DFT results

- Ca2Pt2Ga (C2/c): DFT (r2SCAN) (remark: metallic, and in good metals electrons carry most of the heat) electronic thermal conductivity LσT at 300 K (Wiedemann–Franz) 18 W m⁻¹ K⁻¹, Pugh's ductility index (B/G) 2.24, longitudinal wave velocity 3.97 km/s, sound velocity v_T (shear mode) 2.10 km/s, average sound velocity 2.35 km/s, Debye temp. 253 K, κ_L,min 0.59 W m⁻¹ K⁻¹
- SrAgGe2O6 (No. 15): DFT (r2SCAN) first-neighbor distance r(Ge–O) 1.73 angstrom, first-neighbor distance r(Ag–O) 2.10 angstrom, first-neighbor distance r(Sr–O) 2.42 angstrom
- Ti5Mn4Co (P4/mmm): DFT (r2SCAN) magnetic moment 0.2 Bohr magnetons per atom
- Li2SrHfCl8 (P-1): hybrid DFT (HSE06) calculated E_g 5.0 eV
- TiTa3Mn2 (P4/mmm): DFT (r2SCAN) spectral reflectance R(λ) at 450 nm 55 %, spectral reflectance R(λ) at 550 nm 57 %, spectral reflectance R(λ) at 633 nm 59 %, spectral reflectance R(λ) at 650 nm 59 %
- TiPd6Pt (P4/mmm): DFT (r2SCAN) E_form -0.4 eV per atom
- KC6HO4Cl2·2H2O (P21/c): r2SCAN+rVV10 hydrostatic pressure coefficient of the energy gap -14.0 meV/GPa, calculated hydrostatic deformation potential of the gap (dE_g/dlnV) 0.29 eV, calculated direct band gap deformation potential ∂E_g,dir/∂ln V 0.25 eV, bulk modulus (K) 20.7 GPa
- LaMnRuP2 (I-4m2): DFT (r2SCAN) (remark: metallic, and in good metals electrons carry most of the heat) Pugh's ductility index (B/G) 2.18, longitudinal wave velocity 5.23 km/s, sound velocity v_T (shear mode) 2.79 km/s, average sound velocity 3.12 km/s, Debye temp. 356 K, κ_L,min 0.89 W m⁻¹ K⁻¹
- RbCuMn2Cl8 (No. 147): r2SCAN+U+rVV10 shifted to the HSE06 gap long-wavelength limit of the optical refractive index n_∞ 2.75, electronic part of the relative permittivity (ε_el) 7.59, index of refraction n for 589 nm light 1.52, zero-frequency electronic birefringence Δn(0) 0.269, double refraction for 589 nm light 0.058, photon energy at which the direct absorption coefficient reaches 1 μm⁻¹ 0.93 eV
- RbNa2PuF6 (No. 146): DFT (r2SCAN) volume 17 A^3/atom
- Ho2CuGe6 (No. 38): DFT (r2SCAN) ρ × λ (worst axis) 36.6 ×10⁻¹⁶ Ω m²
- Nb4ZnC2Sb (No. 187): DFT (r2SCAN) niobium 4d occupation number per atom 4.2, Nb 4d-band center vs. E_F (occupied states) -3.10 eV, zinc 3d occupation number per atom 9.9, Zn 3d-band center vs. E_F (occupied states) -6.93 eV, carbon 2p occupation number per atom 3.2, C 2p-band center vs. E_F (occupied states) -4.57 eV
- VFeCoPt (Pmmm): DFT (r2SCAN) shear modulus μ 118 GPa, tensile modulus 293 GPa, Poisson coefficient 0.24, density ρ 11.7 g cm⁻³, bulk modulus (K) 184 GPa, elastic anisotropy index Aᵁ 0.68
- La6SbS5 (No. 12): r2SCAN+rVV10 E_form -2.3 eV per atom
- ordered LaAuSn0.5Si0.5 (No. 156): DFT (r2SCAN) L* 72, a* value 4, b* value 1, CIELAB chroma 4
- C10H8MnO6 (No. 15): r2SCAN+rVV10 hole effective mass at 17° from the a axis 35 m_e